DFT results

Within HSE06, Ta<sub>4</sub>Ni<sub>3</sub> [#191] is found to have a single-crystal elastic constant C33 of 426.9 GPa, a single-crystal elastic constant C44 of 98.51 GPa, a ν (Hill average) of 0.261, a polycrystalline longitudinal elastic wave velocity v<sub>l</sub> of 5.220 km/s, a polycrystalline transverse sound velocity of 2.969 km/s and a Debye characteristic temperature from elastic data of 402.2 K.
Within r²SCAN, CrPt<sub>2</sub>Al<sub>4</sub> [#166] is found to have a single-crystal elastic constant C33 of 304.5 GPa, a single-crystal elastic constant C44 of 80.47 GPa, a maximum spin magnetic moment on a single atom of 3.272 Bohr magnetons, a ν (Hill average) of 0.258, a polycrystalline longitudinal elastic wave velocity v<sub>l</sub> of 5.716 km/s and a polycrystalline transverse sound velocity of 3.265 km/s.
Within vdW-DF2, Nb<sub>3</sub>In [#123] is found to have a single-crystal elastic constant C33 of 141.8 GPa, a single-crystal elastic constant C44 of 57.30 GPa, a ν (Hill average) of 0.321, a polycrystalline longitudinal elastic wave velocity v<sub>l</sub> of 4.777 km/s, a polycrystalline transverse sound velocity of 2.452 km/s and a Debye characteristic temperature from elastic data of 299.6 K.
BeZn3Te4 [I-42m] was studied in r²SCAN, where its single-crystal elastic constant C33 equals 78.27 GPa, its single-crystal elastic constant C44 equals 38.16 GPa, its ν (Hill average) equals 0.264, its polycrystalline longitudinal elastic wave velocity v<sub>l</sub> equals 4.059 km/s, its polycrystalline transverse sound velocity equals 2.298 km/s and its Debye characteristic temperature from elastic data equals 254.3 K.
Within vdW-DF-cx, Ba<sub>4</sub>SbTe<sub>2</sub>Cl [#139] is found to have a single-crystal elastic constant C33 of 70.89 GPa, a single-crystal elastic constant C44 of 10.78 GPa, a ν (Hill average) of 0.262, a polycrystalline longitudinal elastic wave velocity v<sub>l</sub> of 3.393 km/s, a polycrystalline transverse sound velocity of 1.928 km/s and a Debye characteristic temperature from elastic data of 185.3 K.
CuAl<sub>3</sub>As<sub>2</sub>S<sub>2</sub> [#115] (on the lattice of CuAl3As2Se2) was studied in r²SCAN, where its single-crystal elastic constant C33 equals 88.32 GPa, its single-crystal elastic constant C44 equals 47.67 GPa, its ν (Hill average) equals 0.216, its polycrystalline longitudinal elastic wave velocity v<sub>l</sub> equals 5.676 km/s, its polycrystalline transverse sound velocity equals 3.415 km/s and its Debye characteristic temperature from elastic data equals 399.9 K.
Within r²SCAN, TaPt6Sn [P4/mmm] is found to have a single-crystal elastic constant C33 of 317.9 GPa, a single-crystal elastic constant C44 of 56.50 GPa, a ν (Hill average) of 0.363, a polycrystalline longitudinal elastic wave velocity v<sub>l</sub> of 4.173 km/s, a polycrystalline transverse sound velocity of 1.934 km/s and a Debye characteristic temperature from elastic data of 257.2 K.
Sc4CoAu2Ga [R-3m] was studied in HSE06, where its single-crystal elastic constant C33 equals 189.6 GPa, its single-crystal elastic constant C44 equals 33.67 GPa, its ν (Hill average) equals 0.338, its polycrystalline longitudinal elastic wave velocity v<sub>l</sub> equals 4.477 km/s, its polycrystalline transverse sound velocity equals 2.216 km/s and its Debye characteristic temperature from elastic data equals 280.9 K.
Zr<sub>3</sub>C<sub>2</sub> [#127] was studied in PBEsol, where its single-crystal elastic constant C33 equals 334.4 GPa, its single-crystal elastic constant C44 equals 122.3 GPa, its ν (Hill average) equals 0.240, its polycrystalline longitudinal elastic wave velocity v<sub>l</sub> equals 6.697 km/s, its polycrystalline transverse sound velocity equals 3.919 km/s and its Debye characteristic temperature from elastic data equals 547.1 K.
Within r²SCAN, Rh<sub>5</sub>Pt [#189] (on the lattice of Pd5Pt) is found to have a single-crystal elastic constant C33 of 266.9 GPa, a single-crystal elastic constant C44 of 43.42 GPa, a ν (Hill average) of 0.324, a polycrystalline longitudinal elastic wave velocity v<sub>l</sub> of 4.709 km/s, a polycrystalline transverse sound velocity of 2.405 km/s and a Debye characteristic temperature from elastic data of 325.0 K.
SnSi<sub>3</sub>CGe<sub>3</sub> [#156] was studied in GFN1-xTB (tight binding), where its single-crystal elastic constant C33 equals 138.3 GPa, its single-crystal elastic constant C44 equals 27.57 GPa, its ν (Hill average) equals 0.328, its theoretical Vickers hardness (H<sub>v</sub>, empirical model) equals 4.961 GPa, its polycrystalline longitudinal elastic wave velocity v<sub>l</sub> equals 5.448 km/s and its polycrystalline transverse sound velocity equals 2.756 km/s.
Within r²SCAN, TaW<sub>2</sub> [#194] is found to have a single-crystal elastic constant C33 of 386.6 GPa, a single-crystal elastic constant C44 of 71.00 GPa, a ν (Hill average) of 0.351, a polycrystalline longitudinal elastic wave velocity v<sub>l</sub> of 4.691 km/s, a polycrystalline transverse sound velocity of 2.248 km/s and a Debye characteristic temperature from elastic data of 290.9 K.
Ba5LiZn4 [P4/mmm] was studied in r²SCAN, where its single-crystal elastic constant C33 equals 25.68 GPa, its single-crystal elastic constant C44 equals 14.03 GPa, its ν (Hill average) equals 0.226, its polycrystalline longitudinal elastic wave velocity v<sub>l</sub> equals 2.796 km/s, its polycrystalline transverse sound velocity equals 1.663 km/s and its Debye characteristic temperature from elastic data equals 166.4 K.
Within PBEsol, Sc<sub>3</sub>Ni<sub>2</sub>Ag [#123] is found to have a single-crystal elastic constant C33 of 154.0 GPa, a single-crystal elastic constant C44 of 45.35 GPa, a ν (Hill average) of 0.328, a polycrystalline longitudinal elastic wave velocity v<sub>l</sub> of 5.214 km/s, a polycrystalline transverse sound velocity of 2.638 km/s and a Debye characteristic temperature from elastic data of 345.4 K.
Within HSE06, NbCoSi [#166] is found to have a single-crystal elastic constant C33 of 330.3 GPa, a single-crystal elastic constant C44 of 100.5 GPa, a ν (Hill average) of 0.290, a polycrystalline longitudinal elastic wave velocity v<sub>l</sub> of 6.915 km/s, a polycrystalline transverse sound velocity of 3.760 km/s and a Debye characteristic temperature from elastic data of 507.7 K.
InGa<sub>2</sub>Al<sub>3</sub>As<sub>6</sub> [#146] was studied in r²SCAN, where its single-crystal elastic constant C33 equals 153.9 GPa, its single-crystal elastic constant C44 equals 34.10 GPa, its ν (Hill average) equals 0.257, its theoretical Vickers hardness (H<sub>v</sub>, empirical model) equals 6.309 GPa, its polycrystalline longitudinal elastic wave velocity v<sub>l</sub> equals 5.274 km/s and its polycrystalline transverse sound velocity equals 3.018 km/s.